First-principles data

bare Si(100) in the p(2×2) buckled-dimer reconstruction, Hf atom (bonded to 3 N and 5 C, and to Si of the surface) of intact adsorbed HfCp(NMe2)3, coverage 0.85 per nm²
functional: r2SCAN ΔSCF on r2SCAN+rVV10 geometries
remark: not checked against measurements; partly dissociated, with a bond stretched by over 18%; less sure for a transition metal in a compound
initial-state part of the Hf 4f7/2 shift (relative to Hf bonded to 3 N and 5 C in gaseous HfCp(NMe2)3): 3.18 eV

β-Si3N4(10-10) termination carrying 4.5 NH2 + 4.5 NH per nm², Hf atom (in Cl3Hf; bonded to 3 Cl, and to 2 N of the surface) of the adsorbed product of the step N-H* + HfCl4 → N-HfCl3* + HCl, coverage 0.76 per nm²
functional: r2SCAN ΔSCF on r2SCAN+rVV10 geometries
remark: not checked against measurements; the product may have lower forms; less sure for a transition metal in a compound
initial-state Hf 4f7/2 chemical shift referenced to Hf bonded to 4 Cl atoms in the free HfCl4 molecule: -1.92 eV

pristine (10-10)-oriented slab of wurtzite-phase ZnO, Hf atom (in Cl3Hf; bonded to 3 Cl, and to 2 O of the surface) of the adsorbed product of the step HfCl4 → HfCl3* + Cl*, coverage 0.75 per nm²
functional: r2SCAN ΔSCF on r2SCAN+rVV10 geometries
remark: not checked against measurements; the product may have lower forms; less sure for a transition metal in a compound
initial-state Hf 4f7/2 chemical shift referenced to Hf bonded to 4 Cl atoms in the free HfCl4 molecule: -0.26 eV